Calculated properties

## Cd₄LiRh₃ in I4/mmm
r2SCAN results
product of resistivity and electron mean free path along the least favourable axis: 17.3 ×10⁻¹⁶ Ω m²

## Sr2Au2Sb in C2/m
r²SCAN+rVV10 results
absorptive part ε2 of the interband dielectric function averaged from 800 to 2500 nm: 13

## AgCoSn₄ in C2/c, 119Sn Mössbauer spectroscopy
r2SCAN results
average isomer shift relative to CaSnO₃ or SnO₂: 2.40 mm/s

## Ag₅IO₆ in R3̄c
r2SCAN results
electric field gradient (EFG) Vzz at iodine nuclei: -1.44 ×10²¹ V/m²
iodine electric field gradient (EFG) asymmetry parameter: 0.00
I quadrupolar coupling constant CQ (absolute value): 24.0 MHz
highest I NQR frequency: 7.19 MHz
electric field gradient (EFG) Vzz at oxygen nuclei: 13.4 ×10²¹ V/m²
oxygen electric field gradient (EFG) asymmetry parameter: 0.43

## Na₃O₄RbSn in I4₁/a
r2SCAN results
enthalpy of formation: -1.70 eV/atom

## BeCoO₆Si₂ in Ibam
r²SCAN+U results
hole effective mass along the a axis: 2.6 m0

## AlGa₂Sc₂ in Fdd2
r2SCAN results
R at λ = 450 nm: 44 %
R at λ = 550 nm: 49 %
R at λ = 633 nm: 57 %
R at λ = 650 nm: 58 %

## C₁₀H₈N₄I₄ in P1̄
r²SCAN+rVV10 results
energy above the convex hull: 314 meV per atom
crystal binding energy relative to isolated atoms: 4.57 eV/atom
crystal density: 2.98 g cm⁻³
formation enthalpy with spin-orbit coupling: 0.078 eV/atom

## F₆KTl₂Tm in P2₁/c
r²SCAN shifted to the HSE06 gap results
remark: 4f levels left out
E_onset (direct absorption, α = 1/μm): 5.81 eV
calculated onset–gap separation (E_onset − E_gap): 0.05 eV
E_onset (direct absorption, α = 10/μm): 5.93 eV
direct absorption coefficient at 589 nm: 0.00 per μm
ideal solar cell efficiency for a 0.5 μm thick absorber with direct absorption only: 0.0 %

## Ge₃NiRhSc in I4/mmm
r2SCAN results
free-carrier plasma frequency: 3.66 eV
rms electron group velocity at EF: 4.68 ×10⁵ m/s
figure of merit ρ0λ: 17.9 ×10⁻¹⁶ Ω m²
ωp,min: 3.20 eV
maximum plasma energy ħω_p: 3.87 eV
ρ × λ (best axis): 15.8 ×10⁻¹⁶ Ω m²

## Mg8RhAg2 in C2/m
r2SCAN results
number of 4d electrons per rhodium atom in filled states: 9.0
occupied Rh 4d band center relative to the Fermi level: -2.11 eV
number of 4d electrons per silver atom in filled states: 9.9
occupied Ag 4d band center relative to the Fermi level: -5.47 eV

## AuNa₂NpO₆ in C2/m
r2SCAN results
effective electron mass in the b direction: 2.1 m0
electron m* (∥ c): 2.4 m0

## CeHgLi₂Se₄ in P2/m
HSE06 results
calculated bandgap energy: 0.95 eV

## Ag₃CuIn₄Te₈ in P4̄
r²SCAN with spin–orbit coupling results
SO split-off energy: 0.58 eV
valence-band spin splitting: 0.00 meV
valence-band linear Rashba/Dresselhaus spin-splitting coefficient: 0.10 eV Å
conduction-band spin splitting: 0.00 meV

## GeSc₂Zn₁₆ in R3m
r2SCAN results
mean Bader charge on scandium atoms: 1.52 e
mean Bader charge on zinc atoms: -0.15 e
mean Bader charge on germanium atoms: -0.58 e

## AuCu₄Pd in P2₁/m
r2SCAN results
mean Bader atomic volume of palladium: 15.8 Å^3
mean Bader atomic volume of copper: 11.2 Å^3
mean Bader atomic volume of gold: 17.9 Å^3